| compound | symmetry | case | method | result |
|---|---|---|---|---|
| Ba₂LaRhO₆ | Fm3̄m | - | r2SCAN | E_form -2.47 eV per atom |
| ErMn₄Al₈ | I4/mmm | - | r2SCAN | bulk modulus B 97 GPa |
| Y₃RhZn | Fmmm | - | r2SCAN | electronic DOS at the Fermi energy 0.51 per eV per atom |
| La₂TiO₅ | Pnma | - | r2SCAN | electron mass parallel to the b-axis 1.6 m_0; electron effective mass along c 2.4 m_0 |
| NpHfSe₄ | Imma | recoil-free γ-ray resonance absorption by neptunium-237 | r2SCAN+rVV10 | Np isomer shift δ (vs. NpAl₂) 0.00 mm/s |
| Cs₂IrOCl₅ | Cmcm | - | HSE06 | size of the largest magnetic moment inside any oxygen atomic sphere 0.83 μB; size of the largest magnetic moment inside any iridium atomic sphere 0.55 μB |
| Rb₂CuAuO₄ | Amm2 | - | r2SCAN | calculated lowest direct bandgap including spin-orbit interaction 1.38 eV |
| C₄H₆N₄O | P2₁/c | - | r2SCAN+rVV10 | ΔE_hull 158 meV/atom; E_coh 4.68 eV per atom; D_calc 1.51 g/cm³ |
| TlRaVS₄ | P2₁/m | - | r2SCAN+rVV10 | VBM-referenced center of mass of the occupied S 3p partial DOS -1.71 eV |
| BaMgPdGa | R3m | - | r2SCAN | first-neighbor distance r(Pd–Ga) 2.61 angstrom; first-neighbor distance r(Mg–Pd) 2.70 angstrom; first-neighbor distance r(Ba–Mg) 3.39 angstrom |
| ZrMnAs | I4/mmm | - | r2SCAN | Zr 4d orbital occupancy per atom 3.3; occupied Zr 4d band centre relative to EF -2.65 eV; Mn 3d orbital occupancy per atom 5.6; occupied Mn 3d band centre relative to EF -3.07 eV; As 4s orbital occupancy per atom 1.5; occupied As 4s band centre relative to EF -12.42 eV |
| GaAlTe₃ | Cc | - | r2SCAN+rVV10 | modulus of rigidity (G) 19.5 GPa; E-modulus 48.3 GPa; Poisson's ratio 0.24; D_calc 5.07 g/cm³; inverse volume compressibility 30.6 GPa; AU 0.91 |